Calculated properties

[r2SCAN meta-GGA] Ni4ZnAl3 [P4/mmm]: absorption of a small sphere in water (400 to 700 nm) = 23 μm²/μm³, absorption of a small sphere in water (700 to 1350 nm) = 7.3 μm²/μm³
[r2SCAN meta-GGA] Pd8InBi2 [Immm]: absorption of a small sphere in water (400 to 700 nm) = 20 μm²/μm³, absorption of a small sphere in water (700 to 1350 nm) = 4.4 μm²/μm³
[r2SCAN meta-GGA] Nb6CoAl [Pm-3]: absorption of a small sphere in water (400 to 700 nm) = 11 μm²/μm³, absorption of a small sphere in water (700 to 1350 nm) = 2.8 μm²/μm³
[r2SCAN meta-GGA] LaRhCuSn2 [P21/m]: absorption of a small sphere in water (400 to 700 nm) = 22 μm²/μm³, absorption of a small sphere in water (700 to 1350 nm) = 6.8 μm²/μm³
[r2SCAN meta-GGA] W2Ir3B5 [Imm2]: absorption of a small sphere in water (400 to 700 nm) = 11 μm²/μm³, absorption of a small sphere in water (700 to 1350 nm) = 4.4 μm²/μm³
[r2SCAN meta-GGA] Ti5In2C3 [R-3m]: absorption of a small sphere in water (400 to 700 nm) = 13 μm²/μm³, absorption of a small sphere in water (700 to 1350 nm) = 5.3 μm²/μm³
[r2SCAN meta-GGA] U6Ni [I4/mcm]: absorption of a small sphere in water (400 to 700 nm) = 8.1 μm²/μm³, absorption of a small sphere in water (700 to 1350 nm) = 2.2 μm²/μm³
[r2SCAN meta-GGA] SrCoZn2Ga [P4/mmm]: absorption of a small sphere in water (400 to 700 nm) = 12 μm²/μm³, absorption of a small sphere in water (700 to 1350 nm) = 3.0 μm²/μm³
[r2SCAN meta-GGA] Lu5Ga3 [P63/mcm]: absorption of a small sphere in water (400 to 700 nm) = 21 μm²/μm³, absorption of a small sphere in water (700 to 1350 nm) = 5.9 μm²/μm³
[r2SCAN meta-GGA] Nb3MoGa2C2 [P3m1]: absorption of a small sphere in water (400 to 700 nm) = 11 μm²/μm³, absorption of a small sphere in water (700 to 1350 nm) = 5.5 μm²/μm³
[r2SCAN meta-GGA] spinel CuCo2Se4: absorption of a small sphere in water (400 to 700 nm) = 16 μm²/μm³, absorption of a small sphere in water (700 to 1350 nm) = 5.8 μm²/μm³
[r²SCAN+rVV10] La4AsSe3 [Cmmm]: absorption of a small sphere in water (400 to 700 nm) = 14 μm²/μm³, absorption of a small sphere in water (700 to 1350 nm) = 29 μm²/μm³
[r2SCAN meta-GGA] La2In3Al [Fmmm]: absorption of a small sphere in water (400 to 700 nm) = 17 μm²/μm³, absorption of a small sphere in water (700 to 1350 nm) = 4.3 μm²/μm³
[r2SCAN meta-GGA] RhPdCuGe [F-43m]: absorption of a small sphere in water (400 to 700 nm) = 21 μm²/μm³, absorption of a small sphere in water (700 to 1350 nm) = 7.2 μm²/μm³
[r2SCAN meta-GGA] YMg11Al [C2/m]: absorption of a small sphere in water (400 to 700 nm) = 8.6 μm²/μm³, absorption of a small sphere in water (700 to 1350 nm) = 2.4 μm²/μm³
[r2SCAN meta-GGA] La3Cu2Ga [Cmmm]: absorption of a small sphere in water (400 to 700 nm) = 20 μm²/μm³, absorption of a small sphere in water (700 to 1350 nm) = 5.6 μm²/μm³
[r2SCAN meta-GGA] La2Ni2Sb [P4/mbm]: absorption of a small sphere in water (400 to 700 nm) = 16 μm²/μm³, absorption of a small sphere in water (700 to 1350 nm) = 4.6 μm²/μm³
[r2SCAN meta-GGA] YbIn2 [P63/mmc]: absorption of a small sphere in water (400 to 700 nm) = 9.9 μm²/μm³, absorption of a small sphere in water (700 to 1350 nm) = 3.4 μm²/μm³
[r2SCAN meta-GGA] BaPd6Sn4 [P-6m2]: absorption of a small sphere in water (400 to 700 nm) = 22 μm²/μm³, absorption of a small sphere in water (700 to 1350 nm) = 6.3 μm²/μm³
[r2SCAN meta-GGA] Ta2GaC MAX phase: absorption of a small sphere in water (400 to 700 nm) = 12 μm²/μm³, absorption of a small sphere in water (700 to 1350 nm) = 5.6 μm²/μm³
[r2SCAN meta-GGA] LaAg2Ga2 [I4/mmm]: absorption of a small sphere in water (400 to 700 nm) = 26 μm²/μm³, absorption of a small sphere in water (700 to 1350 nm) = 6.0 μm²/μm³
[r2SCAN meta-GGA] Li2CdSb [Fm-3m]: absorption of a small sphere in water (400 to 700 nm) = 11 μm²/μm³, absorption of a small sphere in water (700 to 1350 nm) = 11 μm²/μm³
[r2SCAN meta-GGA] TaNb2W3Mo6 [Immm]: absorption of a small sphere in water (400 to 700 nm) = 11 μm²/μm³, absorption of a small sphere in water (700 to 1350 nm) = 3.9 μm²/μm³
[r2SCAN meta-GGA] Co2Sn5 [C2/c]: absorption of a small sphere in water (400 to 700 nm) = 8.1 μm²/μm³, absorption of a small sphere in water (700 to 1350 nm) = 3.9 μm²/μm³
[r2SCAN meta-GGA] ScZrTi2N4 [P2/m]: absorption of a small sphere in water (400 to 700 nm) = 43 μm²/μm³, absorption of a small sphere in water (700 to 1350 nm) = 3.2 μm²/μm³
[r2SCAN meta-GGA] La2ScHfPt2 [Ibam]: absorption of a small sphere in water (400 to 700 nm) = 20 μm²/μm³, absorption of a small sphere in water (700 to 1350 nm) = 6.7 μm²/μm³
[r2SCAN meta-GGA] ErPtAl [Pnma]: absorption of a small sphere in water (400 to 700 nm) = 19 μm²/μm³, absorption of a small sphere in water (700 to 1350 nm) = 5.1 μm²/μm³
[r2SCAN meta-GGA] CuZn2GeSe4 [I-42m]: absorption of a small sphere in water (400 to 700 nm) = 7.0 μm²/μm³, absorption of a small sphere in water (700 to 1350 nm) = 4.7 μm²/μm³
[r2SCAN meta-GGA] Ti3TaN [Pm-3m]: absorption of a small sphere in water (400 to 700 nm) = 13 μm²/μm³, absorption of a small sphere in water (700 to 1350 nm) = 4.1 μm²/μm³
[r2SCAN meta-GGA] TaMoGaC [P-3m1]: absorption of a small sphere in water (400 to 700 nm) = 12 μm²/μm³, absorption of a small sphere in water (700 to 1350 nm) = 4.8 μm²/μm³
[r2SCAN meta-GGA] Hf2Bi [C2/m]: absorption of a small sphere in water (400 to 700 nm) = 10 μm²/μm³, absorption of a small sphere in water (700 to 1350 nm) = 3.5 μm²/μm³
[r2SCAN meta-GGA] Y3RuZn8 [R3m]: absorption of a small sphere in water (400 to 700 nm) = 15 μm²/μm³, absorption of a small sphere in water (700 to 1350 nm) = 4.6 μm²/μm³